First-principles data

We ran PBEsol ΔSCF on r2SCAN+rVV10 geometries on a Cl atom (bonded to 3 Rh of the surface) of reacted SiMe3Cl (split into C2H6Si (on Rh), CH3 (on Rh) and Cl (on Rh)) on bare Rh(111) (coverage 1.01 per nm²) (remark: not checked against measurements; other products may be lower) and found that its core-level Cl 2p3/2 binding-energy shift (relative to Cl bonded to Si in gaseous SiMe3Cl, after adding the adsorbate-free surface's work function) is -1.35 eV. When the surface reaction CH2CHCH2(ads) + O(ads) → CH2CCH2(ads) + OH(ads) on Ir(211) is calculated with harmonic transition-state theory on RPBE//rev-vdW-DF2 (remark: a much lower path may exist), the log10 of the forward rate constant in s⁻¹ (200 °C, per site at unit coverages) is -14.4, the log10 of the forward rate constant in s⁻¹ (300 °C, per site at unit coverages) is -9.8, the log10 of the forward rate constant in s⁻¹ (400 °C, per site at unit coverages) is -6.5 and the log10 of the backward rate constant in s⁻¹ (300 °C, per site at unit coverages) is -5.0. We ran scalar-relativistic ωB97M-V on the isolated neutral Cl–Tc diatomic system (lowest electronic state found, relative to the separate atoms) (remark: not checked against measurements) and found that its interaction energy (2 Å apart) is -3.169 eV. We ran r2SCAN ΔSCF on r2SCAN+rVV10 geometries on an N atom (in C5H9N2, which has no bond to the surface; bonded to 3 C; one of 2 alike) of reacted 1,3-dimethylimidazol-2-ylidene (turned into C5H9N2 (with H from the slab, with no bond to the surface)) on H/Si0.5Ge0.5(100)-(2×1) with two H per dimer, one on each atom (coverage 0.82 per nm²) (remark: one random arrangement of the alloy; other products may be lower; a charge-transfer final state, so the main line may lie higher) and found that its core-level N 1s binding energy (from the vacuum level of the adsorbate-free surface, calibrated to one measured line) is 404.91 eV.